{"formula": "ZrTa5", "sg": "Cmmm", "xc": "r2SCAN", "states at the Fermi level per eV per atom of its element (Zr 4d)": 1.22, "states at the Fermi level per eV per atom of its element (Ta 5d)": 1.23}
{"formula": "Y2Ru3Sn5", "sg": "Ibam", "xc": "r2SCAN", "states at the Fermi level per eV per atom of its element (Y 4d)": 0.23, "states at the Fermi level per eV per atom of its element (Ru 4d)": 0.33, "states at the Fermi level per eV per atom of its element (Sn 5s)": 0.013, "states at the Fermi level per eV per atom of its element (Sn 5p)": 0.12}
{"formula": "Ta2Ni3B2", "sg": "Cmmm", "xc": "r2SCAN", "states at the Fermi level per eV per atom of its element (Ta 5d)": 0.48, "states at the Fermi level per eV per atom of its element (Ni 3d)": 0.54, "states at the Fermi level per eV per atom of its element (B 2p)": 0.069}
{"formula": "MgCa₅", "sg": "P4/mmm", "xc": "r2SCAN", "states at the Fermi level per eV per atom of its element (Ca 3d)": 0.84}
{"formula": "CaMgGe2", "sg": "Pnma", "xc": "r2SCAN", "states at the Fermi level per eV per atom of its element (Ca 3d)": 0.48, "states at the Fermi level per eV per atom of its element (Ge 4s)": 0.067, "states at the Fermi level per eV per atom of its element (Ge 4p)": 0.43}
{"formula": "IrFe₂W", "sg": "I-4m2", "xc": "r2SCAN", "states at the Fermi level per eV per atom of its element (W 5d)": 0.58, "states at the Fermi level per eV per atom of its element (Fe 3d)": 0.80, "states at the Fermi level per eV per atom of its element (Ir 5d)": 0.44}
{"formula": "Ba4AmO5", "sg": "I4", "xc": "r2SCAN", "states at the Fermi level per eV per atom of its element (Ba 5d)": 0.045, "states at the Fermi level per eV per atom of its element (Am 6d)": 0.031, "states at the Fermi level per eV per atom of its element (Am 5f)": 1.41, "states at the Fermi level per eV per atom of its element (O 2p)": 0.015}
{"formula": "Ti₅B₂Te", "sg": "I4/mcm", "xc": "r2SCAN", "states at the Fermi level per eV per atom of its element (Ti 3d)": 1.33, "states at the Fermi level per eV per atom of its element (B 2p)": 0.11, "states at the Fermi level per eV per atom of its element (Te 5s)": 0.010, "states at the Fermi level per eV per atom of its element (Te 5p)": 0.054}
{"formula": "Bi₄SnIn₂Ba₂", "sg": "C2/m", "xc": "r²SCAN+rVV10", "states at the Fermi level per eV per atom of its element (Ba 5d)": 0.34, "states at the Fermi level per eV per atom of its element (In 5s)": 0.13, "states at the Fermi level per eV per atom of its element (In 5p)": 0.18, "states at the Fermi level per eV per atom of its element (Sn 5s)": 0.19, "states at the Fermi level per eV per atom of its element (Sn 5p)": 0.52, "states at the Fermi level per eV per atom of its element (Bi 6s)": 0.034}
{"formula": "BiAl₂Y₅", "sg": "I4/mcm", "xc": "r2SCAN", "states at the Fermi level per eV per atom of its element (Y 4d)": 0.91, "states at the Fermi level per eV per atom of its element (Al 3p)": 0.29, "states at the Fermi level per eV per atom of its element (Bi 6s)": 0.012, "states at the Fermi level per eV per atom of its element (Bi 6p)": 0.058}
{"formula": "Co2Ni6Cu3", "sg": "R-3m", "xc": "r2SCAN", "states at the Fermi level per eV per atom of its element (Co 3d)": 0.97, "states at the Fermi level per eV per atom of its element (Ni 3d)": 0.84, "states at the Fermi level per eV per atom of its element (Cu 3d)": 0.12}
{"formula": "AlCo₁₀B₃", "sg": "Fm-3m", "xc": "r2SCAN", "states at the Fermi level per eV per atom of its element (Co 3d)": 1.15, "states at the Fermi level per eV per atom of its element (Al 3p)": 0.24, "states at the Fermi level per eV per atom of its element (B 2p)": 0.17}